When a V_Ru⁰ center in intermetallic Zr2RuPd in P4/mmm (32-atom supercell, referenced to the pure elements) is calculated with DFT (r2SCAN), the formation enthalpy is 1.82 eV.
We ran DFT (PBEsol) on a Cu_Ga⁰ center (site 3 of 3) in intermetallic Ca2Ni3CuGa4 in P-4m2 (30-atom supercell, referenced to the pure elements) and found that its formation enthalpy is 1.04 eV.
When a V_Se⁰ center (site 1 of 2) in In4SbSe3 in I4/mmm (32-atom supercell, referenced to the pure elements) is calculated with DFT (PBEsol), the formation enthalpy is 1.80 eV.
When a Pd_V⁰ center in intermetallic VPd4Cu3 in Pmma (32-atom supercell, referenced to the pure elements) is calculated with SevenNet-0 (machine-learned potential), the formation enthalpy is 0.31 eV.
When a V_C⁰ center (site 2 of 2) in Ta5Nb3C2N2 in P3m1 (48-atom supercell, referenced to the pure elements) is calculated with SevenNet-0 (machine-learned potential), the formation enthalpy is 1.61 eV.
When a neutral Pd vacancy (site 4 of 5) in ScPd14Ag in P4/mmm (32-atom cell, from the pure elements) is calculated with optB88-vdW (remark: doubtful: it includes the strain energy of another functional's geometry), the formation enthalpy is 1.09 eV.
When a Mg_In⁰ center (site 1 of 2) in magnesium indium hafnium oxide MgIn2HfO6 in R3 (40-atom supercell, referenced to the pure elements) is calculated with optB86b-vdW (remark: doubtful: it includes the strain energy of another functional's geometry), the formation enthalpy is -0.53 eV.
We ran r2SCAN+D3(BJ)-ATM on a V_S⁰ center in BeCdSSe in P3m1 (36-atom supercell, referenced to the pure elements) and found that its formation enthalpy is 3.60 eV.
We ran DFT (r2SCAN) on a V_N⁰ center (site 4 of 4) in yttrium scandium nitride Y3Sc5N8 in P2/m (32-atom supercell, referenced to the pure elements) and found that its formation enthalpy is 3.83 eV.
When a Pd_Cu⁰ center in intermetallic NbPd6Cu in P4/mmm (32-atom supercell, referenced to the pure elements) is calculated with DFT (r2SCAN), the formation enthalpy is 0.19 eV.
We ran MACE-MPA-0 (machine-learned potential) on a B_N⁰ center (next to 1 B) in GaAl6BN8 in F-43m (32-atom supercell, referenced to the pure elements) and found that its formation enthalpy is 5.00 eV.
We ran vdW-DF3-opt2 on a neutral Ga interstitial in In3Ga2Al2As7 in P1 (28-atom cell, from the pure elements) (remark: doubtful: it includes the strain energy of another functional's geometry) and found that its formation enthalpy is 2.33 eV.
When a S_i⁰ center in cesium cadmium sulfide Cs2CdS2 in Ibam (50-atom supercell, referenced to the pure elements) is calculated with hybrid DFT (HSE06) (remark: doubtful: it includes the strain energy of another functional's geometry), the formation enthalpy is 0.24 eV.
When a V_Pd⁰ center in intermetallic Pt2Pd in I4/mmm (27-atom supercell, Pd-rich conditions) is calculated with r2SCAN+SOC, the formation enthalpy is 1.14 eV.
When a Ru_i⁰ center in yttrium ruthenium silicide YRuSi in P4/nmm (24-atom supercell, referenced to the pure elements) is calculated with DFT (PBEsol), the formation enthalpy is 1.29 eV.
We ran hybrid DFT (HSE06) on a Ti_Al⁰ center in intermetallic Ti2ZnAl in P4/mmm (32-atom supercell, referenced to the pure elements) (remark: doubtful: it includes the strain energy of another functional's geometry) and found that its formation enthalpy is 1.15 eV.
We ran DFT (PBEsol) on a Ni_Si⁰ center in Ni6SiS2 in I4mm (36-atom supercell, referenced to the pure elements) and found that its formation enthalpy is 2.32 eV.
We ran PET-OMat-S (machine-learned potential) on a V_K⁰ center in TlSe-type KInS2 in I4/mcm (32-atom supercell, referenced to the pure elements) and found that its formation enthalpy is 2.24 eV.
We ran DFT (r2SCAN) on a neutral Ga vacancy (5-fold site) in LaRhNiGa2 in P4/nmm (30-atom cell, from the pure elements) and found that its formation enthalpy is 2.81 eV.
When an In_Sb⁰ center (next to 4 In) in In3Ga3As2Sb4 in Cm (36-atom supercell, referenced to the pure elements) is calculated with DFT-LDA (remark: doubtful: it includes the strain energy of another functional's geometry), the formation enthalpy is 1.19 eV.
When a V_Ga⁰ center in MnGa2SbO8 in Cmmm (24-atom supercell, referenced to the pure elements) is calculated with DFT (r2SCAN), the formation enthalpy is 10.42 eV.
We ran DFT (PBEsol) on a V_Fr⁰ center in francium potassium silver fluoride Fr2KAgF6 in Fm-3m (30-atom supercell, referenced to the pure elements) and found that its formation enthalpy is 4.66 eV.
We ran DFT (r2SCAN) on a neutral As vacancy (9-fold site) in ScRh6As4 in P-6m2 (33-atom cell, from the pure elements) and found that its formation enthalpy is 2.63 eV.
We ran r2SCAN+D3(BJ) on a V_S⁰ center (site 4 of 8) in Sn3Pt2S8Se2 in P3m1 (60-atom supercell, referenced to the pure elements) and found that its formation enthalpy is 2.53 eV.
When a V_In⁰ center in intermetallic Zr5In3 in P63/mcm (32-atom supercell, In-rich conditions) is calculated with DFT (r2SCAN), the formation enthalpy is 3.00 eV.
When a V_Ru⁰ center in hafnium ruthenium germanide Hf2RuGe2 in P4/mbm (30-atom supercell, referenced to the pure elements) is calculated with SevenNet-0 (machine-learned potential), the formation enthalpy is 1.27 eV.
We ran DFT (PBEsol) on a V_Y⁰ center in yttrium scandium nitride YScN2 in R-3m (28-atom supercell, referenced to the pure elements) (remark: doubtful) and found that its formation enthalpy is 8.62 eV.
We ran DFT (r2SCAN) on a neutral O interstitial in Nb10Mo in C2/m (33-atom cell, Nb-rich) and found that its formation enthalpy is -3.97 eV.
We ran PET-MAD-S 1.6 (machine-learned potential) on a neutral Ir vacancy in Mo3IrPtAl3 in R3 (32-atom cell, from the pure elements) and found that its formation enthalpy is 3.30 eV.
We ran DFT-LDA on a Ga_P⁰ center (next to 2 Al and 2 Ga) in Ga5Al3P2As6 in Pm (32-atom supercell, referenced to the pure elements) (remark: doubtful: it includes the strain energy of another functional's geometry) and found that its formation enthalpy is 2.44 eV.
When a Zn_Cd⁰ center (site 1 of 2) in cadmium zinc sulfide Cd3ZnS4 in Amm2 (32-atom supercell, referenced to the pure elements) is calculated with DFT (PBEsol), the formation enthalpy is -0.28 eV.
We ran PET-OMAD-S (machine-learned potential) on a neutral N vacancy in Ca2La4As3N2 in I4/mmm (33-atom cell, from the pure elements) and found that its formation enthalpy is 2.55 eV.